Computed values

Task: estimate the r²SCAN result for Sc8Mo (I4/mmm, no. 139).
Answer: net magnetic moment μ 0.00 μ_B/atom

Q: What does r²SCAN give for VFe14Ge (Cmmm, no. 65)?
A: The net magnetic moment μ is 2.12 μ_B/atom.

Q: What does r²SCAN give for Ti2RhAuAl2 (P-6m2, no. 187)?
A: The net magnetic moment μ is 0.00 μ_B/atom.

Q: What does r²SCAN give for Ta7Cr6 (R-3m, no. 166)?
A: The net magnetic moment μ is 0.02 μ_B/atom.

Q: What does r²SCAN give for Cu3Pt3Se8 (R-3m, no. 166)?
A: The net magnetic moment μ is 0.00 μ_B/atom.

Task: estimate the r²SCAN+rVV10 result for LiGdBr4 (I41/a, no. 88).
Answer: net magnetic moment μ 1.17 μ_B/atom

Q: What does r²SCAN give for Fe2RhPt8 (C2/m)?
A: The net magnetic moment μ is 0.92 μ_B/atom.

Q: What does r²SCAN+U+rVV10 give for Rb2AgCu2Cl6 (C2/m)?
A: The net magnetic moment μ is 0.00 μ_B/atom.

Q: What does r²SCAN give for Co3PdPt4 (Cmmm, no. 65)?
A: The net magnetic moment μ is 1.01 μ_B/atom.

Q: What does r²SCAN give for Cu3GeF8 (C222, no. 21)?
A: The net magnetic moment μ is 0.08 μ_B/atom.

Q: What does r²SCAN+U give for Rb2CrF5 (Pnma, no. 62)?
A: The net magnetic moment μ is 0.00 μ_B/atom.

Task: estimate the r²SCAN+U+rVV10 result for RbZnNiCl6 (C2, no. 5).
Answer: net magnetic moment μ 0.00 μ_B/atom